DFT results

Compound, Case, experiment, Theory, Remark, Result
orthorhombic Sc2Te3(001)/X1-La2SiO5(10-1) heterojunction, -, -, r²SCAN+rVV10 with HSE06 band edges, -, VBO (Sc2Te3 relative to La2SiO5) 3.56 eV; CBO (Sc2Te3 relative to La2SiO5) -2.35 eV
"ReSi on top of Si(111), with Ca segregated at the interface", -, -, r²SCAN with HSE06 band edges, this method failed its lab check, Schottky barrier to the conduction band 0.46 eV; Schottky barrier to the valence band 0.66 eV
CaPb3 on diamond(001), -, -, r²SCAN with HSE06 band edges, this method failed its lab check, Schottky barrier to the conduction band 4.53 eV; Schottky barrier to the valence band 0.76 eV
hexagonal NiSb(0001) deposited on orthorhombic Ag2SeO4(001), -, -, r²SCAN+rVV10 with HSE06 band edges, this method failed a lab check: a barrier's change between two metals on one substrate, Schottky barrier to the conduction band 0.83 eV; Schottky barrier to the valence band 1.21 eV
ε-GaSe(0001) covered by tetragonal NbAs(101), -, -, r²SCAN+rVV10, this method failed a lab check: work of separation, work of separation (WoS) 0.41 J/m^2
Cmcm ZrSi2(001) on R3m ZrCl2(0001), -, -, r²SCAN+rVV10 with HSE06 band edges, this method failed a lab check: a barrier's change between two metals on one substrate, Schottky barrier to the conduction band 0.94 eV; Schottky barrier to the valence band 0.42 eV
substitutional Zr on the Ni site at the NiSi(100)/Si(111) interface, impurity sheet density 1.3×10¹⁴ cm⁻², -, HSE06, another sort of site lies lower; an idealized interface; the same calculation in r2SCAN failed its lab check, electron barrier height 0.54 eV; barrier height for hole injection from the contact 0.61 eV
tetragonal InGaAs2(112) [zincblende (110)] covered by tetragonal Nb3Si2(110), -, -, r²SCAN+rVV10, this method failed a lab check: work of separation, work of separation (WoS) 2.50 J/m^2
"I-42d ZnSnP2(110) on P-4m2 AlInAs2(112) [zincblende (110)], fit 4", -, -, r²SCAN+rVV10 with HSE06 band edges, not checked against measurements, VBO (ZnSnP2 relative to AlInAs2) -0.17 eV; CBO (ZnSnP2 relative to AlInAs2) 0.15 eV
cubic K2SiF6(111) covered by hexagonal NbN(10-10), -, -, r²SCAN+rVV10, this method failed a lab check: work of separation, work of separation (WoS) 0.31 J/m^2
foordite SnNb2O6(100) covered by pyroxene-type BiGaO3(010), -, -, r²SCAN+rVV10, -, work of separation (WoS) 1.35 J/m^2; shortest interfacial contact distance 2.11 Å; interface dipole (ID) -1.13 eV
F-43m CdSe(110) on Fm-3m MgO(100), -, -, r²SCAN+rVV10 with HSE06 band edges, -, VBO (CdSe relative to MgO) 1.11 eV; CBO (CdSe relative to MgO) -4.19 eV
"a-ZrO2–crystalline HfTi interface, interfacial oxygen 2 nm⁻²", -, -, r2SCAN, a learned potential made the glass; this method failed its lab check, "Φ_m,eff 3.743 eV"
fcc Pd(110) covered by cubic LaAlO3(110) (distorted by relaxation), -, -, r²SCAN+rVV10, this method missed its lab check, zero-frequency relative permittivity of the film's bulk crystal in the out-of-plane direction 29.5; high-frequency relative permittivity ε_∞ of the film's bulk crystal along the interface normal 4.48
Pd(111) on BeAl2O4(101) (olivine structure), -, -, r²SCAN+rVV10, -, interfacial separation 1.56 Å
hexagonal BN(0001)/orthorhombic Pb3O4(110) heterojunction, -, -, r²SCAN+rVV10 with HSE06 band edges, -, VBO (BN relative to Pb3O4) -1.83 eV; CBO (BN relative to Pb3O4) 1.95 eV
Si–a-Mg0.6B0.4O1.2 interface, -, -, r²SCAN with hybrid band edges, a learned potential made the glass; this method failed its lab check, CBO (Mg0.6B0.4O1.2 relative to Si) 1.931 eV; VBO (Si relative to Mg0.6B0.4O1.2) 4.452 eV
MAX-phase V2GaC(0001) covered by cubic TmAu(111), -, -, r²SCAN+rVV10, -, work of separation (WoS) 3.01 J/m^2; shortest interfacial contact distance 2.71 Å; contact potential across the interface -1.21 eV
junction between Ba0.5Ca0.5Sn0.75Ge0.25O3 and LaY0.25Al0.75O3 grown on Ba0.5Ca0.5Sn0.75Ge0.25O3(001), -, -, a dielectric-dependent hybrid + spin-orbit coupling, -, VBO (Ba0.5Ca0.5Sn0.75Ge0.25O3 relative to LaY0.25Al0.75O3) -0.629 eV; calculated bandgap of Ba0.5Ca0.5Sn0.75Ge0.25O3 3.765 eV; calculated bandgap of LaY0.25Al0.75O3 6.397 eV
tetragonal BaWO4(001)/monoclinic ZnAs2(100) heterojunction, -, -, r²SCAN+rVV10 with HSE06 band edges, -, VBO (BaWO4 relative to ZnAs2) -4.49 eV; CBO (BaWO4 relative to ZnAs2) 0.85 eV
rhombohedral Al2O3(01-12) covered by tetragonal WB(001), -, -, r²SCAN+rVV10, this method failed a lab check: work of separation, work of separation (WoS) 1.69 J/m^2
"tetragonal AlGaAs2(112) [zincblende (110)]/tetragonal InGaP2(112) [zincblende (110)] heterojunction, lattice match 2", -, -, r²SCAN+rVV10 with dielectric-dependent hybrid r²SCAN band edges, not checked against measurements, VBO (AlGaAs2 relative to InGaP2) 0.11 eV; CBO (AlGaAs2 relative to InGaP2) 0.06 eV
cubic AlAs(110)/rock-salt HoN(100) heterojunction, -, -, r²SCAN+rVV10 with HSE06 band edges, 4f levels left out, VBO (AlAs relative to HoN) 0.20 eV; CBO (AlAs relative to HoN) 1.35 eV
junction between Si and Ge0.8125Si0.1875 grown on Si0.21875Ge0.78125(001), -, -, HSE06 + spin-orbit coupling, -, CBO (Ge0.8125Si0.1875 relative to Si) 0.765 eV; VBO (Si relative to Ge0.8125Si0.1875) -0.444 eV; calculated bandgap of Si 0.610 eV; calculated bandgap of Ge0.8125Si0.1875 0.931 eV
interface between Au(001) and Al2O3(11−20) (corundum structure), -, "Au on Al2O3: work of adhesion = 0.265 J/m² (liquid metal, at metal's melting point)", r²SCAN+rVV10, this method failed a lab check: a work of adhesion's change between two substrates, interfacial cleavage energy 0.80 J/m^2; W_adh (upper limit 2 × metal surface energy) 0.80 J/m^2; contact angle (CA) 115 degrees
interface between Cu(001) and CaMoO4(112) (scheelite type), -, -, r²SCAN+rVV10 with HSE06 band edges, -, Schottky barrier to the conduction band 0.62 eV
monoclinic Nb2O5(100) covered by rhombohedral RbTbS2(10-14), -, -, r²SCAN+rVV10, -, work of separation (WoS) 0.70 J/m^2; shortest interfacial contact distance 2.36 Å; interface dipole (ID) -0.98 eV
interface between Be(0001) and Mg-terminated MgB2(0001) (aluminium diboride type), -, -, r²SCAN+rVV10, -, interfacial cleavage energy 2.74 J/m^2; W_adh (upper limit 2 × metal surface energy) 2.74 J/m^2; contact angle (CA) 68 degrees; interfacial separation 2.31 Å
Cmcm BaPd(111) on C2/m Ga4GeO8(001), -, -, r²SCAN+rVV10, -, shortest interfacial contact distance 2.55 Å; interface dipole (ID) -3.12 eV
"a-Al2O3–largely disordered Al3Ti interface, interfacial oxygen 7 nm⁻²", -, -, r2SCAN, a learned potential made the glass; this method failed its lab check, "Φ_m,eff 3.675 eV"
Ge(100)–GeO2 interface, -, the interface of Ge with GeO2: valence band offset = 3.8 eV (Ge's edge is the higher), r²SCAN with HSE06 band edges, a learned potential made the glass; this method missed its lab check, VBO (Ge relative to GeO2) 3.05 eV; internal photoemission barrier 1.74 eV
rock-salt NaI(100) covered by orthorhombic AuSn4(010), -, -, r²SCAN+rVV10, -, shortest interfacial contact distance 3.05 Å; interface dipole (ID) 0.43 eV